Computed values

Calculations on the reaction Ta(NH2)Br* → TaBr* + NH2* on N-terminated ε-TaN(10-11) with r²SCAN+rVV10//rev-vdW-DF2 (remark: this method puts whole depositions too far uphill) yield a reaction energy (each species adsorbed separately) of -0.05 eV. With RPBE//r²SCAN+rVV10, we obtain for the reaction SiMe3(NMe2) → SiC4H12N* + CH3* (SiMe3(NMe2) = (dimethylamino)trimethylsilane) on bare WC(0001), ending in W (0.88 nm² cell) (remark: not checked against measurements) a reaction energy (from the separated reactants to the adsorbed products, with the surface annealed) of -0.62 eV. With r²SCAN+rVV10, we obtain for the reaction NH2* + H* → NH3(g) (recombinative desorption) at two neighbouring top atoms (Ga-NH2 and Ga-H) on Si-substituted GaN(0001) (one Si at the closest equivalent top-layer position with no bond to the reaction site, surface otherwise H-covered) (3/4 ML H, 1.05 nm² supercell) (remark: not checked against measurements; the surface rearranged as it relaxed) a reaction energy (to the separated products) of 2.81 eV, a reaction energy (to the adsorbed products, before desorption) of 1.36 eV and a desorption energy of the gaseous product of 1.45 eV. With rev-vdW-DF2, we obtain for acac_ad + NH3_ad → Hacac_ad + NH2_ad on the (111) surface of Cu (Hacac: acetylacetone (enol), acac: acetylacetonate) (remark: not checked against measurements) a reaction energy (each species adsorbed separately) of 0.45 eV. With r²SCAN+rVV10//rev-vdW-DF2, we obtain for the surface dissociation step SiHSiH(ad) → 2 SiH(ad) on ruthenium(10-15) (remark: not checked against measurements; an adsorbate has partly split) a reaction energy (each species adsorbed separately) of -0.21 eV. Calculations on the reaction CH2NCH* → CHNCH* + H* on Si-terminated tetragonal MoSi2(112) with r²SCAN+rVV10//rev-vdW-DF2 (remark: not checked against measurements; the surface itself rearranges) yield a reaction energy (each species adsorbed separately) of 0.32 eV. Calculations on the reaction O-[C4H12NSi]* + Ti(NMe2)4 → O-Ti(NMe2)3* + [C4H12NSi]NMe2 (Ti(NMe2)4 = tetrakis(dimethylamido)titanium) at a full inhibitor layer of bis(dimethylamino)dimethylsilane (bound by SiMe2(NMe2)2 + H* → SiC4H12N* + C2H7N; 2.1 per nm²), less one molecule per cell, on amorphous SiO2 with 4.1 OH per nm² (1.45 nm² cell) with r²SCAN+rVV10 (remark: not checked against measurements; one patch of a glass that a learned potential made; the reference layer relaxed to a lower form; the slab has a lower form) yield a reaction energy (from the separated reactants to the adsorbed products) of -0.06 eV and a reaction energy (from the separated reactants to the separated products) of -0.21 eV. Calculations on the reaction Cl* + H* → HCl(g) (recombinative desorption) at two neighbouring atoms of a step's edge (C-Cl and C-H) on H-covered 4H-SiC(0001) with bilayer steps, apart from the reacting sites (cell cross-section 2.62 nm² parallel to the surface) with HSE06-D3(BJ)//r²SCAN+rVV10 (remark: not checked against measurements) yield a reaction energy (to the separated products) of 3.24 eV. Calculations on the reaction Co(iPr-amd)* → Co* + iPr-amd* on Al/Co-terminated CoAl(110) (iPr-amd: N,N'-diisopropylacetamidinate) with r²SCAN+rVV10//rev-vdW-DF2 (remark: this method puts whole depositions too far uphill; the energy of spin polarization is rev-vdW-DF2's; the program warned about an electronic state; the slab's lower magnetic state isn't used) yield a reaction energy (each species adsorbed separately) of 0.14 eV. With ωB97M-V//r²SCAN+rVV10 with a CCSD(T) cluster correction, we obtain for the reaction H* + H* → H2(g) (recombinative desorption) at the two atoms of one dimer (C-H and C-H) on H-covered diamond(001)-2×1 (cell cross-section 1.01 nm² parallel to the surface) (remark: not checked against measurements) a reaction energy (to the separated products) of 3.75 eV, a reaction energy (to the adsorbed products, before desorption) of 3.68 eV and a desorption energy of the gaseous product of 0.07 eV. With optB88-vdW//rev-vdW-DF2, we obtain for AlH2F(a) → AlHF(a) + H(a) on IrAl(110)-Al/Ir (remark: this method puts whole depositions too far uphill; a bond is so stretched that an adsorbate may be little more than its pieces) a reaction energy (each species adsorbed separately) of -0.26 eV. Calculations on the reaction H* + H* → H2(g) (recombinative desorption) at the two atoms of one dimer (Ge-H and Ge-H) on otherwise clean Si(001)-2×1, with its top three layers of Ge (cell cross-section 2.36 nm² parallel to the surface) with RPBE//r²SCAN+rVV10 (remark: not checked against measurements; other bonds change too; the surface rearranged as it relaxed) yield a reaction energy (to the separated products) of 0.64 eV, a reaction energy (to the adsorbed products, before desorption) of 0.68 eV and a desorption energy of the gaseous product of -0.04 eV. With rev-vdW-DF2, we obtain for CH2N(a) → HCN(a) + H(a) on TiN(100)-N/Ti (remark: not checked against measurements) a reaction energy (each species adsorbed separately) of 0.97 eV. With optB88-vdW//rev-vdW-DF2, we obtain for the elementary step CH3CH2C* + * → CH3CHC* + H* on Mo(110) (remark: not checked against measurements) a reaction energy (each species adsorbed separately) of -0.11 eV. With RPBE//rev-vdW-DF2, we obtain for the surface reaction HCl(ads) → Cl(ads) + H(ads) on Al-terminated Al3Ti(110) (remark: not checked against measurements) a reaction energy (each species adsorbed separately) of -1.08 eV. With r²SCAN on r²SCAN+rVV10 geometries, we obtain for the reaction Si-C + HCl → Si-Cl + H-C of one molecule with one Si-C bond in hydrogenated amorphous silicon carbonitride (SiCN:H) with 39% H (modelled as Si36N22C28H54) (at one 1.85 Å bond picked as typical, with the attacked Si bonded to 1 H, 1 N and 2 C, and the leaving C to 1 H and 3 Si at angles of 106°, 110° and 116° to the bond) (remark: the same calculation in r2SCAN+rVV10 missed its lab check on reaction energies; the glass is a bond-switching model) a reaction energy (from the free gas and the empty glass, negative if favourable) of 1.15 eV. Calculations on the elementary step (CH3)2NNH2* + * → CH3N(CH2)NH2* + H* on Ir(111) with RPBE//rev-vdW-DF2 (remark: not checked against measurements) yield a reaction energy (each species adsorbed separately) of -0.29 eV. Calculations on the reaction O-H* + Hf(OtBu)4 → O-Hf(OtBu)3* + tBuOH (Hf(OtBu)4 = tetrakis(tert-butoxo)hafnium) at a full inhibitor layer of butanethiol (bound by BuSH + OH* → C4H9S* + H2O; 3.3 per nm²), less one molecule per cell, on amorphous HfO2 with 6.7×10¹⁴ OH/cm² (cell footprint 1.19 nm²) with optB88-vdW//r²SCAN+rVV10 (remark: not checked against measurements; one patch of a glass that a learned potential made) yield a reaction energy (from the separated reactants to the adsorbed products) of -1.32 eV. With RPBE//rev-vdW-DF2, we obtain for Mo(NH3)F2* → MoF2* + NH3* on the Mo/N-terminated β-Mo2N(001) surface (remark: this method puts whole depositions too far uphill; the program warned about an electronic state) a reaction energy (each species adsorbed separately) of 0.13 eV. With HSE06-D3(BJ)//r²SCAN+rVV10, we obtain for the etch step (*Ge)2GeCl2 + Cl(g) → (*Ge)GeCl3 + *Ge• (Cl• breaking the Ge-Ge back bond; once the site has reacted with 1 Cl2) on Cl-terminated Ge(100)-(2×1), one Cl per dimer atom (simulation cell with a 1.28 nm² cross-section parallel to the surface) (remark: not checked against measurements; includes the strain of a crowded layer; the path was followed in a higher electronic state; without the halogen atom's spin-orbit coupling) a reaction energy (from the separated reactants to the product) of -2.21 eV. Calculations on the reaction P-O + HF → P-F + H-O of one molecule with one P-O bond in phosphosilicate glass (P/Si molar ratio 0.125, simulated as Si32P4O74) (attack on P bonded to 4 O, cleaving one 1.59 Å bond to O that bridges 2 P at 132°, site chosen for low product energy) with r²SCAN on r²SCAN+rVV10 geometries (remark: the same calculation in r2SCAN+rVV10 missed its lab check on reaction energies; the glass is a bond-switching model) yield a reaction energy (from the free gas and the empty glass, negative if favourable) of -0.58 eV. With HSE06-D3(BJ)//r²SCAN+rVV10, we obtain for the reaction SiH2* → SiH* + H* (decomposition of an adsorbed fragment; the group's H moves to a surface Si atom that is bonded to its site) bridging neighbouring atoms of two dimers in one row (Si and Si) on Si(001)-(2×1) with no spectator adsorbates around the reaction site (cell cross-section 2.36 nm² parallel to the surface) (remark: not checked against measurements; the reference surface relaxed to a lower form) a reaction energy of 0.22 eV and a reaction energy (to the product, at the best site found) of -0.40 eV. With ωB97M-V//r²SCAN+rVV10, we obtain for the reaction O-H* + O-Hf(NEtMe)3* → (O)2Hf(NEtMe)2* + HNEtMe (later ligand exchange; following O-H* + Hf(NEtMe)4 → O-Hf(NEtMe)3* + HNEtMe; the grafted Hf is bonded to two O of the surface) on monoclinic ZrO2(-111) with a bridging hydroxyl coverage of 4.5 OH/nm² (cell cross-section 1.33 nm² parallel to the surface) (remark: not checked against measurements; other bonds change too) a reaction energy (to the separated products) of 1.68 eV and a desorption energy of the gaseous product of 0.67 eV. Calculations on the reaction CHC* + O* → C2* + OH* on the Rh(111) surface with RPBE//rev-vdW-DF2 (remark: not checked against measurements) yield a reaction energy (each species adsorbed separately) of 0.89 eV. Calculations on AlHI(a) → AlI(a) + H(a) on Al3Sc(111)-Al/Sc with RPBE//rev-vdW-DF2 (remark: this method puts whole depositions too far uphill) yield a reaction energy (each species adsorbed separately) of -0.24 eV. Calculations on the reaction Si-O + H2O → Si-OH + H-O of one molecule with one Si-O bond in amorphous-phase Si2N2O (minimum encountered when sampling such bonds) with PBE0-D3(BJ) on r²SCAN+rVV10 geometries (remark: the same calculation in r2SCAN+rVV10 missed its lab check on reaction energies; a learned potential made the glass) yield a reaction energy (from the free gas and the empty glass, negative if favourable) of -0.92 eV. With r²SCAN+rVV10, we obtain for the etch step *OH + *OH → *O + H2O(g) (H2O forming from OH and a neighbouring OH; once the site has reacted with 2 HCl) on bare (100)-oriented MgO substrate (computational cell spanning 1.41 nm² in the surface plane) (remark: not checked against measurements; the initial surface may have a lower form) a reaction energy (to the separated products) of 1.77 eV and a reaction energy (to the adsorbed products, before desorption) of 1.83 eV. Calculations on the reaction Mo(MeCp)(CO)2(NO) → Mo(MeCp)(CO)(NO)* + CO (Mo(MeCp)(CO)2(NO) = dicarbonyl(methylcyclopentadienyl)(nitrosyl)molybdenum) at a full inhibitor layer of (dimethylamino)trimethylsilane (bound by SiMe3(NMe2) + H* → SiC3H9* + C2H7N; 2.7 per nm²), less one molecule per cell, on amorphous Al2O3 with 7.2×10¹⁴ OH/cm² (cell footprint 1.11 nm²) with HSE06-D3(BJ)//r²SCAN+rVV10 (remark: not checked against measurements; one patch of a glass that a learned potential made; the slab has a lower form) yield a reaction energy (from the separated reactants to the adsorbed products) of -0.63 eV and a reaction energy (from the separated reactants to the separated products) of -0.23 eV. Calculations on the cleavage of one H atom from adsorbed CHNH2 to form CNH2* and H* on the Sc/Si termination of ScSi(010) (axes chosen so that c < a < b) with rev-vdW-DF2 (remark: not checked against measurements; the program warned about an electronic state) yield a reaction energy (each species adsorbed separately) of -0.07 eV. With optB88-vdW//r²SCAN+rVV10, we obtain for the reaction BuSH → C4H9S* + H* (by C-H scission; BuSH = butanethiol) on bare TiSi2(001) in the C54 phase (cell footprint 1.57 nm²) (remark: not checked against measurements; other bonds change too; the slab has a lower form) a reaction energy (from the separated reactants to the adsorbed products) of -0.64 eV. Calculations on the reaction CH3CH* → CH2CH* + H* on Ni(111) with rev-vdW-DF2 (remark: not checked against measurements) yield a reaction energy (each species adsorbed separately) of -0.06 eV. With r²SCAN+rVV10//rev-vdW-DF2, we obtain for the SiClN(CH3)2* fragmentation step giving N(CH3)2* + SiCl* on a CoSi(100) slab with an Co/Si mixed termination (remark: not checked against measurements; the slab's lower magnetic state isn't used) a reaction energy (each species adsorbed separately) of 0.32 eV.